Relaxed structures from a DFT study of interstitial Cu at the Ga core of the perfect 60° dislocation in GaAs (F-43m)

They can include metastable forms and reference structures, such as a clean host or a free molecule. Learned potentials proposed many of the starting structures, and made any amorphous part.

The defect in the dipole's cell (As288CuGa288, charge -2, net moment 0.8 μB), relaxed in r2SCAN:
577
Lattice="18.9511 -19.7375 -0.8986 22.6495 19.7375 0.508 0 0 16.0337" pbc="T T T"
As 24.789 -0.441 -0.217
As 23.002 -3.714 0.014
Ga 18.33 -2.88 0.001
Ga 25.306 -2.873 0.022
Ga 23.173 -6.174 0.141
As 16.095 -3.756 0.086
As 20.652 -16.856 0.203
Ga 23.029 -16.023 0.202
As 23.192 -13.556 0.231
As 25.608 -10.269 0.229
Ga 20.922 -9.454 0.219
As 20.866 -6.995 0.161
As 27.96 -6.906 0.209
Ga 16.261 -6.197 0.221
As 30.347 -3.39 0.195
Ga 16.119 -16.038 0.255
As 16.274 -13.583 0.317
Ga 25.556 -12.76 0.25
Ga 18.576 -12.742 0.258
As 18.619 -10.287 0.262
Ga 27.955 -9.424 0.272
Ga 30.302 -5.95 0.281
Ga 14.06 -9.489 0.38
As 14.006 -7.065 0.385
Ga 11.642 -3.021 0.412
As 11.136 -0.647 0.385
As 11.777 -10.301 0.505
Ga 32.927 -2.684 0.476
Ga 9.47 -6.373 0.617
As 33.593 -0.277 0.626
As 7.158 -7.054 0.722
As 9.469 -3.99 0.741
As 40.455 -0.436 0.66
Ga 35.965 0.429 0.653
As 36.465 2.862 0.82
Ga 5.168 -2.855 0.875
Ga 1.213 0.445 1.044
Ga 32.107 3.93 0.997
As 32.119 6.329 1.047
Ga 34.428 7.027 0.951
As 5.71 -0.439 1.07
Ga 8.133 0.333 1.067
As 8.822 2.745 1.136
As 29.863 3.108 1.189
Ga 27.567 7.053 1.226
Ga 29.809 10.274 1.16
Ga 11.358 3.455 1.276
As 11.315 6.007 1.254
Ga 13.65 6.932 1.337
As 13.657 9.453 1.281
As 27.521 9.48 1.252
Ga 25.329 13.591 1.342
Ga 25.453 3.726 1.409
As 18.404 6.154 1.417
As 25.313 6.177 1.353
Ga 20.711 6.983 1.412
As 20.668 9.445 1.381
Ga 16.002 10.278 1.354
Ga 22.972 10.282 1.354
As 23.026 12.74 1.38
As 16.065 12.764 1.354
Ga 18.424 13.562 1.396
As 25.502 16.043 1.419
As 16.252 2.837 1.476
As 23.209 2.858 1.518
Ga 18.555 3.687 1.506
As 18.63 16.024 1.456
Ga 21.002 16.868 1.464
As 14.443 -0.542 1.552
Ga 30.265 0.724 1.624
Ga 16.671 0.388 1.679
As 21.35 -0.442 1.764
Ga 23.608 0.416 1.754
As 28.155 -0.354 1.866
As 19.51 -3.719 2.027
Ga 21.786 -2.883 1.99
As 26.587 -3.662 2.067
Ga 14.928 -2.929 2.073
Ga 28.917 -2.727 2.12
As 17.201 -16.882 2.246
Ga 19.534 -16.024 2.213
Ga 22.037 -12.735 2.236
As 22.088 -10.27 2.225
Ga 24.418 -9.453 2.223
As 17.413 -7.018 2.225
As 24.38 -6.981 2.161
Ga 19.691 -6.174 2.158
Ga 26.705 -6.133 2.188
As 19.707 -13.565 2.255
Ga 15.166 -12.742 2.335
As 29.119 -10.309 2.295
Ga 17.474 -9.465 2.271
As 31.475 -6.87 2.311
As 15.19 -10.305 2.368
Ga 12.865 -6.27 2.407
Ga 33.853 -6.102 2.448
As 12.747 -3.857 2.395
Ga 10.632 -9.53 2.532
As 34.021 -3.62 2.496
As 10.609 -7.13 2.593
Ga 36.454 -2.854 2.565
Ga 32.467 0.676 2.646
As 36.997 -0.429 2.667
Ga 39.366 0.419 2.668
Ga 6.073 -6.21 2.751
Ga 8.461 -3.095 2.789
Ga 35.428 3.76 2.84
As 6.159 -3.778 2.852
As 35.526 6.19 2.93
As 2.277 -0.411 3.045
As 33.143 3.029 2.958
As 9.05 -0.728 3.092
Ga 4.653 0.439 3.074
As 5.207 2.866 3.102
Ga 7.654 3.623 3.136
Ga 30.985 7.096 3.078
As 30.96 9.503 3.139
Ga 28.743 3.903 3.192
As 7.761 6.116 3.16
As 28.701 6.312 3.233
Ga 10.14 6.899 3.237
As 12.672 2.708 3.316
As 24.113 9.452 3.348
Ga 12.487 10.337 3.263
Ga 26.398 10.293 3.277
As 26.426 12.733 3.325
Ga 13.148 0.239 3.437
As 26.576 2.918 3.444
Ga 14.989 3.64 3.437
As 14.877 6.126 3.364
As 21.883 6.158 3.42
Ga 17.205 6.97 3.407
Ga 24.165 7.001 3.362
As 17.179 9.447 3.367
Ga 19.507 10.267 3.385
As 19.571 12.732 3.398
Ga 21.899 13.567 3.394
Ga 24.432 16.895 3.438
As 19.766 2.858 3.535
Ga 22.043 3.701 3.508
As 22.099 16.025 3.459
As 17.893 -0.445 3.731
Ga 20.153 0.411 3.729
As 24.773 -0.431 3.822
Ga 26.984 0.502 3.788
As 23.003 -3.71 4.024
Ga 18.33 -2.88 4.01
Ga 25.308 -2.865 4.027
Ga 23.173 -6.171 4.15
As 16.095 -3.755 4.095
As 20.645 -16.858 4.21
Ga 23.024 -16.024 4.209
As 23.188 -13.558 4.239
As 25.605 -10.272 4.237
Ga 20.921 -9.454 4.227
As 20.866 -6.994 4.17
As 27.955 -6.914 4.215
Ga 16.262 -6.196 4.23
As 30.326 -3.419 4.188
Ga 16.11 -16.04 4.261
As 16.269 -13.585 4.325
Ga 25.553 -12.762 4.259
Ga 18.572 -12.744 4.266
As 18.617 -10.288 4.27
Ga 27.952 -9.43 4.281
Ga 30.295 -5.966 4.285
Ga 14.062 -9.486 4.388
As 14.007 -7.063 4.394
Ga 11.644 -3.022 4.421
As 11.139 -0.648 4.393
As 11.78 -10.297 4.513
Ga 32.872 -2.719 4.493
Ga 9.472 -6.374 4.625
As 7.161 -7.056 4.73
As 9.47 -3.99 4.75
As 40.429 -0.433 4.669
As 33.478 -0.297 4.653
Ga 35.889 0.439 4.66
As 36.451 2.863 4.826
Ga 5.171 -2.855 4.88
Ga 32.132 3.95 4.992
Ga 34.435 7.032 4.956
As 5.717 -0.44 5.075
Ga 8.138 0.334 5.073
Ga 1.198 0.444 5.053
As 8.824 2.746 5.144
As 32.125 6.344 5.058
As 29.884 3.134 5.178
Ga 29.813 10.272 5.168
Ga 11.359 3.456 5.282
As 11.316 6.008 5.262
Ga 13.65 6.933 5.343
Ga 27.563 7.068 5.262
As 13.656 9.455 5.287
As 27.52 9.492 5.273
Ga 25.331 13.59 5.342
Ga 25.441 3.749 5.438
As 18.405 6.152 5.424
As 25.308 6.193 5.372
Ga 20.711 6.981 5.419
As 20.669 9.443 5.387
Ga 16 10.283 5.36
Ga 22.973 10.279 5.359
As 23.028 12.736 5.385
As 16.06 12.772 5.36
Ga 18.421 13.565 5.405
As 25.506 16.041 5.421
As 16.254 2.837 5.485
As 23.205 2.863 5.536
Ga 18.557 3.686 5.515
As 18.621 16.028 5.464
Ga 20.993 16.868 5.472
As 14.445 -0.542 5.561
Ga 16.674 0.389 5.689
As 21.342 -0.44 5.783
As 28.253 -0.352 5.808
Ga 23.594 0.422 5.781
As 19.513 -3.717 6.036
Ga 21.788 -2.88 6.001
Ga 30.256 0.904 6.006
As 26.597 -3.65 6.073
Ga 14.929 -2.928 6.082
Ga 28.944 -2.759 6.132
Ga 19.531 -16.024 6.22
Ga 22.036 -12.734 6.244
As 22.089 -10.268 6.233
Ga 24.42 -9.45 6.231
As 17.415 -7.015 6.234
As 24.385 -6.975 6.169
Ga 19.693 -6.171 6.167
Ga 26.712 -6.128 6.195
As 17.194 -16.884 6.253
As 19.705 -13.564 6.263
Ga 15.172 -12.735 6.345
As 29.118 -10.311 6.304
Ga 17.477 -9.462 6.28
As 31.472 -6.875 6.319
As 15.194 -10.299 6.377
Ga 12.867 -6.269 6.417
As 12.748 -3.855 6.405
Ga 10.635 -9.528 6.542
Ga 33.849 -6.105 6.46
As 34.008 -3.621 6.509
As 10.611 -7.128 6.602
Ga 36.441 -2.854 6.573
As 36.936 -0.42 6.676
Ga 39.332 0.42 6.676
Ga 32.548 0.714 6.723
Ga 6.074 -6.206 6.757
Ga 8.462 -3.093 6.796
As 6.16 -3.775 6.859
Ga 35.451 3.779 6.853
As 35.532 6.204 6.942
As 2.287 -0.416 7.04
As 33.163 3.069 6.971
As 9.05 -0.726 7.1
Ga 4.659 0.438 7.076
As 5.208 2.866 7.108
Ga 7.654 3.623 7.143
Ga 30.994 7.101 7.093
Ga 28.776 3.879 7.229
As 7.761 6.115 7.168
Ga 10.14 6.898 7.246
As 30.962 9.507 7.15
As 12.671 2.709 7.324
As 28.717 6.297 7.253
Ga 12.486 10.334 7.271
Ga 26.388 10.318 7.284
As 26.423 12.751 7.332
Ga 13.147 0.24 7.443
Ga 14.988 3.641 7.444
As 14.877 6.127 7.371
As 21.879 6.162 7.431
Ga 17.205 6.969 7.413
Ga 24.157 7.01 7.378
As 17.179 9.446 7.37
As 24.11 9.46 7.359
Ga 19.508 10.265 7.391
As 19.573 12.729 7.402
Ga 21.902 13.564 7.399
Ga 24.437 16.89 7.441
As 19.765 2.86 7.548
As 26.595 2.92 7.45
Ga 22.041 3.705 7.523
As 22.104 16.021 7.46
As 17.893 -0.443 7.744
Ga 20.153 0.413 7.747
As 24.829 -0.423 7.816
Ga 27.056 0.511 7.774
As 23.013 -3.702 8.032
Ga 18.332 -2.878 8.02
Ga 25.322 -2.862 8.04
As 16.097 -3.753 8.104
As 20.649 -16.857 8.213
Ga 23.027 -16.023 8.215
As 23.189 -13.556 8.246
As 25.605 -10.272 8.245
Ga 20.925 -9.45 8.235
As 20.871 -6.989 8.178
As 27.954 -6.915 8.224
Ga 16.263 -6.194 8.238
Ga 23.179 -6.165 8.158
As 30.327 -3.432 8.207
Ga 16.12 -16.038 8.272
As 16.272 -13.582 8.335
Ga 25.553 -12.762 8.267
Ga 18.576 -12.741 8.275
As 18.62 -10.284 8.278
Ga 27.951 -9.431 8.289
Ga 30.296 -5.979 8.296
Ga 14.064 -9.484 8.397
As 14.009 -7.061 8.403
Ga 11.644 -3.019 8.43
As 11.138 -0.645 8.401
As 11.781 -10.295 8.523
Ga 32.853 -2.732 8.511
Ga 9.473 -6.37 8.633
As 40.454 -0.438 8.646
As 7.16 -7.048 8.737
As 33.425 -0.295 8.742
Ga 35.872 0.449 8.702
As 9.47 -3.987 8.758
As 36.458 2.868 8.84
Ga 5.171 -2.855 8.889
Ga 1.214 0.443 9.044
Ga 32.141 3.947 9.019
Ga 34.437 7.034 8.971
As 5.714 -0.44 9.083
Ga 8.136 0.333 9.082
As 32.127 6.343 9.075
As 8.823 2.745 9.152
As 29.912 3.096 9.235
Ga 29.812 10.282 9.174
Ga 11.357 3.455 9.291
As 11.315 6.007 9.271
Ga 27.551 7.098 9.251
As 13.656 9.452 9.296
As 27.515 9.514 9.269
As 18.402 6.155 9.433
As 25.31 6.193 9.376
Ga 13.649 6.932 9.352
Ga 20.708 6.984 9.43
As 20.668 9.445 9.397
Ga 16.001 10.275 9.366
Ga 22.972 10.283 9.371
As 23.027 12.739 9.395
As 16.066 12.76 9.362
Ga 18.425 13.559 9.407
Ga 25.33 13.592 9.356
As 25.505 16.043 9.432
As 16.25 2.839 9.493
As 23.218 2.865 9.543
Ga 18.553 3.689 9.523
Ga 25.457 3.746 9.455
As 18.63 16.021 9.459
Ga 21.002 16.864 9.473
As 14.441 -0.54 9.569
Ga 16.668 0.391 9.697
As 21.374 -0.433 9.787
As 28.279 -0.345 9.832
Ga 23.637 0.427 9.784
As 19.519 -3.711 10.045
Ga 21.796 -2.875 10.009
As 26.608 -3.644 10.086
Ga 14.929 -2.926 10.09
Ga 19.542 -16.02 10.227
As 22.092 -10.265 10.241
Ga 24.423 -9.446 10.24
As 17.419 -7.011 10.242
As 24.389 -6.97 10.178
Ga 19.697 -6.166 10.175
Ga 26.717 -6.124 10.206
Ga 28.959 -2.755 10.16
As 17.211 -16.878 10.26
As 19.712 -13.561 10.271
Ga 22.04 -12.73 10.252
As 29.118 -10.312 10.312
Ga 17.481 -9.458 10.288
As 31.476 -6.881 10.328
Ga 15.179 -12.73 10.355
As 15.197 -10.295 10.387
Ga 12.869 -6.264 10.425
As 12.748 -3.852 10.413
Ga 30.186 0.968 10.395
Ga 33.858 -6.124 10.461
As 34.032 -3.648 10.495
Ga 10.639 -9.519 10.551
As 10.613 -7.121 10.611
Ga 36.467 -2.864 10.573
As 37.037 -0.439 10.637
Ga 39.397 0.422 10.656
Ga 6.072 -6.207 10.768
Ga 8.46 -3.093 10.806
As 6.159 -3.775 10.869
Ga 32.606 0.738 10.867
Ga 35.476 3.786 10.87
As 2.282 -0.412 11.048
As 33.186 3.1 11
As 35.539 6.211 10.955
As 9.048 -0.726 11.11
Ga 4.655 0.439 11.085
As 5.207 2.866 11.116
Ga 30.99 7.125 11.099
Ga 7.653 3.623 11.152
Ga 28.795 3.981 11.238
As 7.76 6.115 11.176
As 28.698 6.373 11.242
As 30.965 9.526 11.156
As 12.669 2.709 11.334
Ga 10.139 6.897 11.254
Ga 12.487 10.33 11.281
Ga 26.39 10.31 11.298
As 26.423 12.746 11.344
As 14.876 6.127 11.381
As 21.88 6.162 11.438
Ga 17.204 6.97 11.423
Ga 24.161 7.007 11.386
As 17.178 9.446 11.381
As 24.11 9.458 11.368
Ga 19.507 10.266 11.4
As 19.572 12.731 11.411
Ga 21.9 13.567 11.409
Ga 13.145 0.24 11.453
As 26.629 2.943 11.458
Ga 14.986 3.641 11.454
Ga 22.041 3.704 11.528
As 22.103 16.025 11.468
Ga 24.436 16.894 11.451
As 19.764 2.861 11.551
As 17.893 -0.443 11.744
Ga 20.153 0.414 11.742
As 24.844 -0.414 11.844
Ga 27.074 0.524 11.786
As 23.02 -3.697 12.041
Ga 18.332 -2.877 12.026
As 16.096 -3.752 12.111
Ga 25.33 -2.857 12.053
As 20.652 -16.857 12.224
Ga 23.028 -16.023 12.225
Ga 20.928 -9.447 12.244
As 20.874 -6.986 12.187
As 27.96 -6.912 12.233
Ga 16.264 -6.193 12.247
Ga 23.182 -6.162 12.167
As 30.348 -3.424 12.223
Ga 16.139 -16.029 12.284
As 16.282 -13.576 12.343
As 23.191 -13.556 12.255
Ga 25.554 -12.761 12.275
Ga 18.583 -12.736 12.284
As 18.624 -10.281 12.287
As 25.607 -10.271 12.253
Ga 27.953 -9.429 12.298
Ga 30.304 -5.973 12.304
Ga 14.065 -9.481 12.406
As 14.009 -7.059 12.411
Ga 11.643 -3.02 12.439
As 11.136 -0.646 12.411
As 11.783 -10.29 12.531
Ga 32.909 -2.767 12.504
Ga 9.471 -6.371 12.643
As 7.159 -7.05 12.748
As 33.725 -0.388 12.661
As 40.455 -0.434 12.664
Ga 36.068 0.443 12.671
As 9.469 -3.988 12.768
Ga 5.169 -2.854 12.899
Cu 30.587 0.796 12.878
As 36.488 2.878 12.853
Ga 32.102 3.98 13.017
Ga 34.437 7.04 12.98
As 5.711 -0.439 13.093
Ga 8.133 0.333 13.091
Ga 1.214 0.444 13.059
As 29.91 3.041 13.143
As 32.122 6.369 13.08
As 8.822 2.745 13.161
Ga 29.81 10.278 13.187
Ga 11.356 3.455 13.3
As 11.315 6.007 13.28
Ga 27.554 7.087 13.279
As 13.656 9.454 13.307
As 27.515 9.506 13.29
As 18.403 6.154 13.441
As 25.309 6.185 13.385
Ga 13.649 6.933 13.362
Ga 20.71 6.983 13.437
As 20.668 9.445 13.405
Ga 16.001 10.276 13.377
Ga 22.972 10.283 13.38
As 23.026 12.74 13.404
As 16.065 12.761 13.375
Ga 18.425 13.558 13.418
Ga 25.329 13.592 13.365
As 25.503 16.044 13.441
As 16.251 2.837 13.501
As 23.211 2.865 13.546
Ga 18.554 3.688 13.53
Ga 25.457 3.734 13.456
As 18.635 16.021 13.471
Ga 21.006 16.868 13.483
As 14.443 -0.542 13.577
Ga 16.672 0.389 13.703
As 21.348 -0.44 13.785
As 28.4 -0.328 13.847
Ga 23.602 0.423 13.783
Ga 21.79 -2.88 14.015
As 19.514 -3.716 14.051
As 26.601 -3.653 14.097
Ga 14.928 -2.928 14.098
Ga 19.544 -16.02 14.24
Ga 24.422 -9.449 14.248
As 24.387 -6.975 14.186
Ga 19.694 -6.17 14.183
Ga 26.714 -6.128 14.214
Ga 28.94 -2.749 14.156
As 17.215 -16.879 14.275
As 19.712 -13.562 14.281
Ga 22.041 -12.732 14.261
As 22.092 -10.267 14.25
As 29.119 -10.31 14.321
Ga 17.479 -9.461 14.297
As 17.416 -7.014 14.25
As 31.476 -6.871 14.342
Ga 15.176 -12.734 14.362
As 15.196 -10.298 14.394
Ga 12.865 -6.269 14.434
As 12.747 -3.856 14.421
Ga 33.858 -6.119 14.477
As 34.04 -3.642 14.523
Ga 10.63 -9.53 14.559
As 10.609 -7.129 14.619
Ga 36.474 -2.861 14.584
Ga 32.715 0.704 14.567
As 37.053 -0.44 14.689
Ga 39.404 0.419 14.688
Ga 6.072 -6.207 14.777
Ga 8.459 -3.093 14.815
As 6.157 -3.775 14.878
Ga 35.447 3.778 14.876
As 33.157 3.076 14.972
As 35.537 6.204 14.959
As 9.047 -0.727 15.119
As 2.28 -0.412 15.063
Ga 4.653 0.439 15.096
As 5.207 2.866 15.126
Ga 30.975 7.102 15.109
Ga 30.397 0.329 15.235
Ga 7.653 3.623 15.161
Ga 28.794 3.831 15.188
As 7.761 6.115 15.185
As 28.711 6.262 15.235
As 30.957 9.507 15.168
As 12.67 2.708 15.342
Ga 10.14 6.899 15.263
Ga 12.487 10.336 15.292
Ga 26.389 10.312 15.309
As 14.877 6.127 15.39
As 21.879 6.16 15.447
Ga 17.205 6.969 15.432
Ga 24.161 7.004 15.392
As 17.179 9.446 15.391
As 24.11 9.456 15.376
Ga 19.508 10.266 15.41
As 19.572 12.732 15.422
As 26.422 12.747 15.354
Ga 21.9 13.568 15.418
Ga 13.145 0.239 15.46
As 26.604 2.879 15.452
Ga 14.987 3.64 15.462
Ga 22.039 3.702 15.533
As 22.101 16.026 15.481
Ga 24.434 16.893 15.463
As 19.763 2.859 15.559
As 17.892 -0.445 15.755
Ga 20.151 0.411 15.752
Ga 27.031 0.438 15.774
